Calculated properties

Formula, Case, Functional, Remark, Result
reaction [Pt(HSO4)(H2O)3]⁺(aq) ⇌ [Pt(SO4)(H2O)3](aq) + H⁺(aq), "ligand, in any protonation state: sulfate", ωB97M-V/C-PCM//B3LYP-D4 with no outer waters and a literature proton hydration energy, the same calculation in ωB97M-V/SMD missed its lab check, −log₁₀ Ka (T = 25 °C) -8.9
amorphous HfO2 with 6.7 F per nm², "surface Hf atom (bonded to 6 O, and to F of the adsorbate; 3.8 Å below the adsorbate-free surface's top heavy atom; one of 2 alike) beside reacted NF3 (split into NO (with O from the slab, with no bond to the surface) and 3 × F (on Hf)), coverage 0.84 per nm²", r²SCAN+rVV10, "one small patch, and a learned potential made the glass; the surface is metastable, as it has a lower form; other products may be lower", length of the shortest hafnium–oxygen bond 2.03 Å; largest bond length d(Hf–O) 2.30 Å; Hf–F bond length to the adsorbate 2.55 Å
amorphous In-Zn mixed oxide with a molar In-to-Zn ratio of 2:1, "20 O atoms (those within 4 Å of the defect) at an O vacancy with one H 3.8 Å away (charge -1; as H on metal; the missing O was bonded to 3 In and 1 Zn; the metals nearest to the vacant site are Zn at 1.8 Å, In at 1.8 Å, In at 2.2 Å, Zn at 2.9 Å and In at 3.2 Å)", r²SCAN, "not checked against measurements; a learned potential made the glass; it may ionize in a larger cell; metals trap two of the electrons, and in HSE06 such forms are almost never as stable as charge +1; without the cell's charged background, about 0.2 eV higher per unit of positive charge", average initial-state O 1s core-level binding energy shift relative to the same atoms in the defect-free structure 0.01 eV
adsorbed MoBr4 + adsorbed H → adsorbed MoBr3 + adsorbed HBr on Si-terminated Mo5Si3(110), -, harmonic transition-state theory on rev-vdW-DF2, "this method missed its lab check on barriers; the path's real top is probably higher; only an estimate, as no saddle converged", "log10 of the site-normalized forward rate constant in s⁻¹ at unit coverages, 200 °C -13.3; log10 of the site-normalized forward rate constant in s⁻¹ at unit coverages, 300 °C -8.3; log10 of the site-normalized forward rate constant in s⁻¹ at unit coverages, 400 °C -4.8; log10 of the backward rate constant in site⁻¹ s⁻¹ at 300 °C and unit coverages -11.0"